Ti12RhGa3 [P4/mmm] was studied in r²SCAN, where its 3d orbital population per Ti atom (occupied states) equals 2.9, its occupied Ti 3d band centre relative to E_F equals -1.35 eV, its 4d orbital population per Rh atom (occupied states) equals 8.3, its occupied Rh 4d band centre relative to E_F equals -2.81 eV, its 4s orbital population per Ga atom (occupied states) equals 1.2 and its occupied Ga 4s band centre relative to E_F equals -7.03 eV.
Within r2SCAN+rVV10, CsRb4KSb2 [P-6m2] is found to have a 5p orbital population per Cs atom (occupied states) of 6.0, an occupied Cs 5p band center relative to the valence band maximum of -9.64 eV, a 4p orbital population per Rb atom (occupied states) of 6.0, an occupied Rb 4p band center relative to the valence band maximum of -12.59 eV, a 3p orbital population per K atom (occupied states) of 6.0 and an occupied K 3p band center relative to the valence band maximum of -15.23 eV.
Within r2SCAN+U, AgTi(SO4)2 [C2/m] is found to have a 2p orbital population per O atom (occupied states) of 4.9 and an occupied O 2p band center relative to the valence band maximum of -5.04 eV.
Within r²SCAN, post-aragonite BaCO3 is found to have a 5p orbital population per Ba atom (occupied states) of 6.0, an occupied Ba 5p band center relative to the valence band maximum of -10.98 eV, a 2p orbital population per C atom (occupied states) of 1.4, an occupied C 2p band center relative to the valence band maximum of -5.86 eV, a 2p orbital population per O atom (occupied states) of 4.9 and an occupied O 2p band center relative to the valence band maximum of -3.03 eV.
Ni5Si [Cm] was studied in r²SCAN, where its 3d orbital population per Ni atom (occupied states) equals 8.9, its occupied Ni 3d band centre relative to E_F equals -2.15 eV, its 3p orbital population per Si atom (occupied states) equals 3.1 and its occupied Si 3p band centre relative to E_F equals -5.47 eV.
Within r²SCAN, ZrAu2Zn6 [C2/m] is found to have a 4d orbital population per Zr atom (occupied states) of 3.7, an occupied Zr 4d band centre relative to E_F of -2.43 eV, a 5d orbital population per Au atom (occupied states) of 9.7, an occupied Au 5d band centre relative to E_F of -5.32 eV, a 3d orbital population per Zn atom (occupied states) of 10 and an occupied Zn 3d band centre relative to E_F of -7.88 eV.
Within r²SCAN, Ti6IrAu [Pm-3] is found to have a 3d orbital population per Ti atom (occupied states) of 3.0, an occupied Ti 3d band centre relative to E_F of -1.38 eV, a 5d orbital population per Ir atom (occupied states) of 7.9, an occupied Ir 5d band centre relative to E_F of -3.16 eV, a 5d orbital population per Au atom (occupied states) of 9.4 and an occupied Au 5d band centre relative to E_F of -5.71 eV.
Within r2SCAN+rVV10, C10H18N4O6 [P-1] is found to have a 2p orbital population per N atom (occupied states) of 3.9 and an occupied N 2p band center relative to the valence band maximum of -5.07 eV.